DFT results

[r2SCAN+D3(BJ)] CsCO₃(112̄0) slab [R3̄c, no. 167], 5.9 Å thick layer: surface energy σ = 0.20 J m-2
[DFT (PBEsol)] Al₂BP₃(100) slab [Imm2, no. 44], 7.2 Å thick layer: surface energy σ = 0.96 J m-2